According to PBEsol ΔSCF on r2SCAN+rVV10 geometries, a surface In atom (bonded to 5 O, and to F of the adsorbate; 1.2 Å below the adsorbate-free surface's top heavy atom; one of 4 alike) beside reacted ClF3 (split into ClF2 (on In and O) and F (on In)) on In₂O₃(111) (bixbyite, clean surface) (0.56 nm⁻² coverage) (remark: its lab check passed, but had no case like this; its calibration, in a metal, may not carry over; other products may be lower) has an In 3d5/2 core-level binding energy (CLBE, from the surface's pre-adsorption vacuum level, aligned to one measured peak) of 449.41 eV.